compound & symmetry & functional & result \\
\hline
YRhGe$_{2}$ & No. 71 & DFT-r2SCAN & magnetization M 0.00 μB per atom \\
La$_{2}$InSb$_{4}$ & No. 115 & r²SCAN+rVV10 & calculated E$_{gap}$ 0.00 eV \\